Simulation summary

| Formula | System | Theory | Remark | Result |
|---|---|---|---|---|
| shorted capacitor of monoclinic (P21/c) Hf₀.₅Zr₀.₅O₂ (001) between N-ended TiN(111) electrodes | 8 cation planes thick, ordered alloy, clamped to the polar phase's lattice, twofold axis a along the polar phase's long axis, rock-salt TiN strained to fit the film, abrupt single-domain model | r2SCAN+rVV10 | the same calculation in HSE06 missed its lab check; an electrode reconstructed | electron injection barrier (average of top and bottom contacts) 1.90 eV; hole barrier height averaged over both interfaces 2.44 eV |
| shorted metal-ferroelectric-metal structure of Pca2_1 ZrO₂(001) with Ti-terminated TiN(111) as top and bottom electrodes | d = 10 cation planes, B1-phase TiN strained to be commensurate with the film, one domain, abrupt junctions, P referred to the cubic fluorite parent phase | RPBE on r2SCAN+rVV10 geometries | the same calculation in HSE06 missed its lab check; a band edge is near the Fermi level in r2SCAN+rVV10, so carriers may spill into the film; electrons in the film probably pin an interface's barrier | electron barrier height for polarization directed away from the interface 0.79 eV; electron injection barrier at the electrode to which the polarization points 0.18 eV; φBp at the interface where P points from the electrode into the film 3.18 eV; Schottky barrier for holes ΦBp (P toward the contact) 3.79 eV |